Computed values

amorphous InGaZnO4 with a low mass density of 5.24 g cm⁻³, In atom (bonded to 5 O; 2.53 Å from the defect) at an O vacancy holding one H (charge -1; as H on metal; the missing O was bonded to 2 In and 1 Ga; nearest metals In at 1.6 Å, In at 2.0 Å, In at 2.9 Å, In at 3.5 Å and Ga at 3.5 Å); DFT-r2SCAN (remark: such values missed their lab check, which had only other elements; a learned potential made the glass; metals trap two of the electrons, and in HSE06 such forms are almost never as stable as charge +1); indium-115 quadrupolar coupling C_Q: -151 MHz; quadrupolar asymmetry parameter ηQ: 0.57